Computed values

DFT (PBEsol) gives TiTaNbRu3(110) surface [P4mm] (thickness t = 4.3 Å) a surface formation energy of 2.48 J/m². SOGGA predicts that La2Pt3InSi4 [C222] has a N(E) within ~0.4 eV of EF of 0.307 states/eV per atom. r2SCAN meta-GGA gives Ge substituting for Bi in NaMnBi [P4/nmm] (1 in 8) a substitution energy E_sub of 0.82 eV. HSE06 hybrid DFT gives the neutral selenium vacancy (site 2 of 3) in Y6ZnSe5 [C2/m] (36-atom supercell, referenced to the pure elements) (remark: doubtful: it includes the strain energy of another functional's geometry) a defect formation enthalpy ΔHf of 4.48 eV. DFT (PBEsol) gives BaFeN3(010) surface [C2/m] (thickness t = 4.4 Å) a calculated bandgap of 0.00 eV. HLE16 gives FrKCl2(11-20) surface [R-3m] (thickness t = 7.0 Å) a calculated minimum direct energy gap of 5.055 eV. DFT (PBEsol) gives La6As2SbP3 [C2/m] a cell volume per atom of 28.4 Å^3/atom. DFT (PBEsol) predicts that KCuC2 [P42/mmc] has a calculated largest Eg near the Fermi energy of 1.782 eV and a calculated HOMO-LUMO gap of 1.782 eV. optB86b-vdW gives W2Rh9Zn [P4/mmm] a N(E) within ~0.4 eV of EF of 0.784 states/eV per atom. MS0 predicts that MgCuInTe3 [Cm] (remark: doubtful) has a direction-averaged hole mass mh (harmonic mean) of 0.269 m₀. r2SCAN meta-GGA predicts that Mg2Zn3S4Se [Imm2] has an electron effective mass of 0.21 m₀. r²SCAN+SOC gives calcium-site strontium in CaIr2Sn2 [Cmme] (1 out of 6) a N(E) within ~0.4 eV of EF of 0.455 states/eV per atom. r²SCAN+rVV10 predicts that the neutral cobalt vacancy (site 2 of 2) in MgCo [Fd-3m] (cell size N_atoms = 24) has a N(E) within ~0.4 eV of EF of 0.637 states/eV per atom, a spin polarisation near the Fermi level of -44.97 %, a total magnetic moment per cell of 17.77 Bohr magnetons and a max. atomic spin moment ms of 1.948 Bohr magnetons. HSE06 hybrid DFT gives Cd2HgTe3(100) surface [Pmn21] (thickness t = 6.9 Å) a VBM depth below vacuum of 5.59 eV. r2SCAN meta-GGA predicts that the neutral lanthanum vacancy in La2Pt8P [Cm] (cell size N_atoms = 33) has a N(E) within ~0.4 eV of EF of 0.437 states/eV per atom. r2SCAN meta-GGA predicts that a sheet of PdZrMoSe6 [Cm] (2 layers) has a N(E) within ~0.2 eV of EF of 0.262 states/eV per atom. r2SCAN meta-GGA predicts that InTeS [Cmcm] has a N(E) within ~0.2 eV of EF of 0.135 states/eV per atom. r2SCAN meta-GGA gives germanium-site silicon in Hf4GeC2Bi [P-6m2] (1 out of 4) an a of 3.362 Å, a cell parameter along the c axis of 13.84 Å, a mean dopant-site bond length (CN = 6) of 2.832 Å and a volume change per atom of -0.277 %. DFT-LDA gives Ru4PdSi5 [P4/mmm] (remark: doubtful: it includes the strain energy of another functional's geometry) a formation energy of -0.59 eV per atom. HSE06 hybrid DFT gives Au4In(100) surface [I4/m] (thickness t = 6.6 Å) (remark: doubtful) a N(E) within ~0.2 eV of EF of 0.194 states/eV per atom. DFT (PBEsol) gives a (110)-oriented slab of MgZnTe2 (thickness t ≈ 11 Å) a VBM depth below vacuum of 5.49 eV. r²SCAN+SOC gives Y3C2 [R-3m] a cell volume per atom of 21.5 Å^3/atom. PET-MAD-S 1.6 (machine-learned potential) predicts that CuAg3Ge4P4S4 [R3m] has a stiffness matrix element C44 of 28.92 GPa, a largest normal-mode wavenumber at the simulation cell's Brillouin-zone center of 430.9 cm⁻¹, a ΔH_mix relative to CuGePS (R3m) and AgGePS (R3m) of 15.85 meV atom⁻¹, a ν_VRH of 0.310, an aggregate compressional wave velocity VP of 4.826 km/s and a vt (polycrystal) of 2.530 km/s. TASK predicts that a 2D slab of Al2Se5 [C2/m] (2-layer slab) (remark: doubtful: the result may have an error that comes from the set-up or the analysis) has an electron effective mass of 0.35 m₀.